Computed values

compound & symmetry & method & result \\
\hline
Sr$_{2}$AgSn$_{3}$ & Cm, no. 8 & r²SCAN & 4d-projected local density of states at the Fermi level per eV per strontium atom 0.44; 4d-projected local density of states at the Fermi level per eV per silver atom 0.048; 5s-projected local density of states at the Fermi level per eV per tin atom 0.088; 5p-projected local density of states at the Fermi level per eV per tin atom 0.45 \\
C20H15NS & P21 & r2SCAN+rVV10 & density-of-states mass of conduction electrons 6.9 m0; 300 K effective density of conduction-band states N$_{C}$ 4.5e+20 cm⁻³; E$_{CB2}$ − E$_{CB1}$ 0.00 eV; m$_{h}$ 8.0 m0; hole density-of-states effective mass 6.5 m0; effective density of states in the valence band at 300 K 4.2e+20 cm⁻³ \\
CaThBr$_{6}$ & Pmma, no. 51 & r2SCAN+rVV10 & m$_{e}$* 15.00 m0 \\
Nb2Fe5GaB2 & P4/mbm & r²SCAN & magnetic moment per atom 0.17 μB per atom \\
K$_{2}$Cr(CO$_{3}$)(PO$_{4}$) & P2$_{1}$/m, no. 11 & r2SCAN+U & b-axis electron effective mass 0.50 m0 \\
dimorphite (As$_{4}$S$_{3}$) & Pnma, no. 62 & r2SCAN with spin–orbit coupling & valence-band spin-splitting energy 0.00 meV; linear-in-k valence-band spin-splitting parameter 0.00 eV Å; magnitude of the conduction-band spin splitting 0.00 meV; k-linear conduction-band spin-splitting coefficient 0.00 eV Å \\
Sr$_{2}$HgUS$_{5}$ & Cmc2$_{1}$, no. 36 & r2SCAN+rVV10 & U magnetic moment 1.89 Bohr magnetons \\
RuSb$_{2}$O$_{6}$ & P4$_{2}$/mnm, no. 136 & r²SCAN & C11 239 GPa; C12 184 GPa; C13 120 GPa; C33 398 GPa; C44 88.1 GPa; C66 191 GPa \\